DFT results

DFT (r2SCAN) gives As in an interstitial position in cubic S3SeZn4 [P-43m] (ordered alloy) a Bader charge of the As atom in charge state +1 of 0.22 e, a Bader charge of the As atom in charge state 0 of -0.05 e and a Bader charge of the As atom in charge state -1 of -0.37 e.